Calculated properties

Li<sub>3</sub>La<sub>8</sub>Mn<sub>2</sub>Sb<sub>3</sub>O<sub>24</sub> [#2]
functional: r2SCAN+U
incompressibility: 111 GPa

Mn<sub>4</sub>H<sub>3</sub> [#111]
functional: DFT (r2SCAN)
crystal density: 5.46 g/cm³
energy relative to competing phases: 5 meV atom⁻¹
cohesion energy: 2.89 eV atom⁻¹
electronic density of states at the Fermi level N(E<sub>F</sub>): 0.22 per eV per atom

ScGaO<sub>2</sub> [#160]
functional: DFT (r2SCAN)
crystal density: 4.11 g/cm³
energy relative to competing phases: 376 meV atom⁻¹
cohesion energy: 5.61 eV atom⁻¹

CuRu3O12 [R3c]
functional: r2SCAN+U
average volume per atom: 18.6 A^3/atom